Crystal; Symmetry; System; Method; Remark; Result
vanadium(IV) selenide; P63/mmc; 2D form, 1-layer-thick film; HSE06+D3(BJ); -; calculated band gap 0.00 eV
YPSe4; P-1; sheet, 1 layer; rVV10; -; hole mass (harmonic mean over directions) 1.048 m_e
WInO4 (tungsten indium oxide); I41/a; -; CHGNet 0.3.0 (machine-learned potential); -; "elastic constant C44 43.07 GPa; highest zone-centre vibration of the computed cell 612.7 cm⁻¹; Poisson's ratio (Hill average) 0.360"
ordered In0.75Al0.25N; Pmn21; -; DFT (r2SCAN); -; "calculated widest gap near the Fermi level 0.642 eV; calculated gap between filled and empty levels 0.642 eV"
Nb5Al intermetallic; C2/m; Sn_Al center, substituted fraction x = 1/4; MACE-MPA-0 (machine-learned potential); -; substitution energy 0.18 eV
WPd2 intermetallic; Immm; -; DFT (PBEsol); -; density of states within about 0.4 eV of the Fermi level 0.544 states/eV per atom
CsCoF3 (cesium cobalt fluoride); P63/mmc; (11-20) surface, 6.2 Å thick layer; DFT (r2SCAN); -; largest spin moment on one atom 2.659 μB
AgCu2Al4; I4mm; (100) surface, 5.5 Å film; hybrid DFT (HSE06); doubtful: it includes the strain energy of another functional's geometry; surface energy 1.08 J/m2
HfTiSi (hafnium titanium silicide); Pnma; (010) surface, 9.1 Å thick layer; DFT (LDA); -; calculated band gap 0.00 eV
monoclinic terbium orthoniobate; -; -; TM; -; net magnetic moment 1.00 μB/atom
MgMoIr2 intermetallic; P4/mmm; Fe_Mo center, substituted fraction x = 1/8; hybrid DFT (HSE06); -; substitution energy 0.52 eV
zirconium(I) chloride; P-3m1; 2D form, 3 layers thick; mTASK; -; work function 4.05 eV
YPdAs (yttrium palladium arsenide); -; slab model of the (100) surface, roughly 14 angstroms thick, using the ordered phase's crystallographic axes; HSEsol; -; work function 2.41 eV
Cu2HfSe3; P21/m; neutral Cu-on-Hf antisite, 24-atom cell; HSE06+D3(BJ); doubtful: a missing or small moment may come from starting with too little spin, or none; "calculated widest gap near the Fermi level 0.767 eV; calculated gap between filled and empty levels 0.000 eV; net spin moment of the cell 0.000 μB; largest spin moment on one atom 0.000 μB"
ordered Hf0.25Zr0.75S2; P2/m; Se_S center (site 2 of 4), substituted fraction x = 1/24; HSE06+D3(BJ); -; "calculated widest gap near the Fermi level 1.353 eV; calculated gap between filled and empty levels 1.353 eV"
MgTiAuAg; F-43m; Cu substituting for Ag, 1 in 8; hybrid DFT (HSE06); -; density of states within about 0.4 eV of the Fermi level 0.460 states/eV per atom
SrCaAg intermetallic; C2/m; (110) surface, 8.1 Å thick layer; DFT (r2SCAN); -; work function 2.51 eV
MoPt4Ni3 intermetallic; C2/m; Cu_Ni center (next to 4 Mo and 8 Pt), substituted fraction x = 1/12; r2SCAN+rVV10; -; "density of states within about 0.4 eV of the Fermi level 0.999 states/eV per atom; spin polarisation near the Fermi level -27.54 %; net spin moment of the cell 12.83 μB; largest spin moment on one atom 1.025 μB"
TaNb2Mo2Si10 (tantalum niobium molybdenum silicide); Fmmm; neutral V_Si center (next to 2 Mo, 5 Si and 3 Ta), supercell size: 45 atoms; vdW-DF3-opt1; -; density of states within about 0.4 eV of the Fermi level 0.365 states/eV per atom
Sc4Zn3Al intermetallic; R-3m; -; DFT (PBEsol); -; "elastic constant C33 191.5 GPa; elastic constant C44 43.11 GPa; Poisson's ratio (Hill average) 0.253; longitudinal speed of sound in a polycrystal 5.688 km/s; transverse speed of sound in a polycrystal 3.271 km/s; elastic Debye temperature 411.0 K"
ordered HfSe1.75S0.25; Pm; -; rVV10; -; bulk modulus 35 GPa
ordered Mg0.5Zn0.5Pd; I4/mmm; neutral N_i center, vs. pure elements, 32 atoms/cell; hybrid DFT (HSE06); doubtful: it includes the strain energy of another functional's geometry; formation energy 2.30 eV
hafnium disulphide; -; Se_S center in a sheet, substituted fraction x = 1/24; PET-OMat-S (machine-learned potential); -; substitution energy 0.36 eV
Ga4NP2As (11-20); P3m1; 7.4 Å thick layer; DFT (r2SCAN); -; "mean distance to the nearest neighbour 2.169 Å; distance between the film's outermost nuclei 6.637 Å; shortest distance between two atoms 1.847 Å"